WC predicts that rhombohedral ordered Sc₀.₅Al₀.₅N in #166 has a theoretical smallest direct gap of 2.535 eV. HSE gives rock-salt NaCl in #225 (in the unit cell of AgCl) a theoretical smallest direct gap of 6.657 eV. Measurements on unstrained NaCl (Fm-3m) find a band gap of 9.0 eV (approximate, optical absorption). HSE06@PBE predicts that hexagonal Ag₃Br₂I in #187 has a theoretical smallest direct gap of 1.389 eV. DFT-LDA predicts that trigonal Ga₂In₆Se₅S₃ in #156 (uniaxial [11̄00] strain of -3%) has a theoretical smallest direct gap of 0.416 eV.